Calculated properties

monoclinic ZrO2 (P21/c), Al on Zr's site next to Si on Zr's site, charge 0, spin 1/2, about C1 symmetry, nucleus: Zr with 7 O at 2.04 to 2.36 Å, 2.16 Å from the atom with the most spin; DD-PBE0 on HSE06 geometries (remark: a lower, rearranged state exists); quadrupolar coupling constant of ⁹¹Zr: 29.9 MHz; N↑ − N↓ in the atom's Voronoi cell: -0.004 electrons